Calculated properties

PET-OMat-S (machine-learned potential) gives Si₈Ge₃C₃Sn₂ (Pm) a bulk modulus of 90 GPa.
GGA-PBEsol gives a 2D form of RhBiBr₆ an electron affinity of 4.7 eV.
MEAM (force field) gives Cu₅Pd (100) (Cmmm) (5.5 Å thick film) a surface energy of 1.5 J/m².
PET-OMat-S (machine-learned potential) predicts that Al₅Fe₃ (110) (P4/mmm) (4.1 Å thick film) has a surface energy of 1.6 J/m².
r2SCAN+D3(BJ) predicts that the (10-10) surface of Mg3Y3Rh2Zn (P-62m) (19.2 Å film) has a density of states within about 0.2 eV of the Fermi level of 0.651 states/eV per atom.
HISS predicts that GaIr₂Ti₈ (C2/m) has a density of states within about 0.4 eV of the Fermi level of 0.486 states/eV per atom.
HSE12 predicts that AgNa₄I₅ (112̄0) (R3̄m) (4.5 Å thick film) (remark: doubtful: it includes the strain energy of another functional's geometry) has a surface energy of 0.1 J/m².
MS0 gives a neutral tellurium vacancy defect (VTe) (next to 6 Y) in Y₂CaTe₃ (P3̄m1) (supercell size: 24 atoms, reference: pure elements) (remark: doubtful: it includes the strain energy of another functional's geometry) a formation energy of 3.5 eV.